## CsTlPbS$_2$ (space group #12)
r²SCAN+rVV10 results
electric field gradient V$_{zz}$ at Pb: -25.5 ×10²¹ V/m²
EFG asymmetry (Pb): 0.33

## KMnH$_2$BP$_2$O$_9$ (space group #14)
r²SCAN+U results
elastic modulus c$_{11}$: 121 GPa
elastic modulus c$_{12}$: 41.8 GPa
elastic modulus c$_{13}$: 45.9 GPa
elastic modulus c$_{22}$: 54.8 GPa
elastic modulus c$_{23}$: 37.7 GPa
elastic modulus c$_{33}$: 82.0 GPa

## CaIr$_3$Ga$_2$ (space group #191)
DFT (r2SCAN) results
unscreened Drude plasma energy: 5.62 eV
smallest principal value of unscreened ħω_p: 3.79 eV
energy of the lowest-lying plasmon: 5.37 eV
−ε′/ε″ (633 nm): 1.1
solar absorptance α$_s$ (opaque): 32 %
daylight transmittance of a 10 nm film: 33 %

## CaMgIrSn (space group #36)
DFT (r2SCAN) results
Fermi-level DOS projected onto Ca 3d orbitals (per eV per Ca atom): 0.24
Fermi-level DOS projected onto Ir 5d orbitals (per eV per Ir atom): 0.47
Fermi-level DOS projected onto Sn 5s orbitals (per eV per Sn atom): 0.036
Fermi-level DOS projected onto Sn 5p orbitals (per eV per Sn atom): 0.47

## Ta$_6$VAl (space group #200)
DFT (r2SCAN) results
V/N: 17 A^3/atom

## ytterbium (Yb) (space group #194)
DFT (r2SCAN) results
mean atoms-in-molecules (AIM) charge on Yb: 0.00 e

## HfPdAs (space group #139)
DFT (r2SCAN) results
V/N: 17 A^3/atom

## NaLaNiWO$_6$ (space group #11)
r²SCAN+U results
La quadrupolar coupling constant C$_Q$ (absolute value): 59.5 MHz
La NQR frequency ν$_{NQR}$ (highest line): 12.1 MHz
electric field gradient V$_{zz}$ at Ni: -0.40 ×10²¹ V/m²
EFG asymmetry (Ni): 0.07
Ni quadrupolar coupling constant C$_Q$ (absolute value): 1.57 MHz
Ni NQR frequency ν$_{NQR}$ (highest line): 0.784 MHz

## YAmN$_2$ (space group #166)
DFT (r2SCAN) results
average volume of yttrium atoms by Bader partitioning: 13.2 Å³
average volume of americium atoms by Bader partitioning: 17.7 Å³
average volume of nitrogen atoms by Bader partitioning: 14.7 Å³

## KAgGeF6 (space group P312)
DFT (r2SCAN) results
K 3p PDOS per atom integrated over occupied states: 6.0
occupied K 3p band center relative to the valence band maximum: -11.41 eV
Ag 4d PDOS per atom integrated over occupied states: 10
occupied Ag 4d band center relative to the valence band maximum: -0.53 eV
Ge 4s PDOS per atom integrated over occupied states: 0.5
occupied Ge 4s band center relative to the valence band maximum: -8.59 eV

## CsScVI6 (space group P312)
r²SCAN+U+rVV10 results
in-plane electron effective mass m*$_{ab}$: 7.9 m_e
electron effective mass along c: 22 m_e

## CaCu3Ge (space group Cmcm)
DFT (r2SCAN) results
width of the hyperbolic region: 0.00 eV
interband ε$_2$ averaged over 800–2500 nm: 45

## C13H13NO (space group P-1)
r²SCAN + SOC results
spin-splitting energy ΔE (VB): 0.00 meV
VB spin-splitting coefficient α: 0.00 eV Å
conduction band spin-splitting energy: 0.00 meV
spin-splitting coefficient α for conduction electrons: 0.00 eV Å

## Tm$_2$Te$_5$ (space group #63)
r²SCAN+rVV10 results
wavelength of the dip in R(λ): 500 nm
reflectivity at the dip: 23 %

## W$_2$Fe$_3$Al$_2$ (space group #160)
DFT (r2SCAN) results
E$_{hull}$: 201 meV per atom
cohesive energy: 5.27 eV per atom
ρ$_{calc}$: 10.52 g/cm³
DFT+SOC formation energy: 0.042 eV per atom

## Y$_2$AcS$_4$ (space group #63)
DFT (r2SCAN) results
width of the hyperbolic region: 0.41 eV
interband ε$_2$ averaged over 800–2500 nm: 7.2